{"compound": "AgP2SbSe6", "space_group": "C2", "system": "sheet, 2-layer-thick film", "method": "DFT-LDA", "remark": "doubtful", "mean electron mass [electron masses]": 0.18}
{"compound": "LaMnSi", "space_group": "P4/nmm", "system": "(100) surface, 8.0 Å film", "method": "AM05", "net moment [μB per atom]": 0.34}
{"compound": "YSc2N3", "space_group": "Immm", "method": "HSEsol", "calculated band gap [eV]": 0.84}
{"compound": "ordered Zr0.5Ti0.5O2", "space_group": "Pmma", "system": "(100) facet, t_film = 9.7 Å", "method": "r2SCAN meta-GGA", "ionization potential [eV]": 6.69}